Calculated properties

Ru(0001) with a quarter monolayer of atomic oxygen adsorbed at hcp hollows in a (2×2) arrangement, surface Ru atom (bonded to 9 Ru, and to Sn of the adsorbate; 1.2 Å below the adsorbate-free surface's top heavy atom) beside intact adsorbed Sn(NMe2)4, adsorption density 0.99 nm⁻²
functional: r2SCAN on r2SCAN+rVV10 geometries
remark: at best metastable, as a reacted form is lower; a bond of the surface opens
initial-state Bader charge of Ru (no core hole): -0.13 e
Bader charge on core-ionised Ru, counting the hole's positive charge: -0.41 e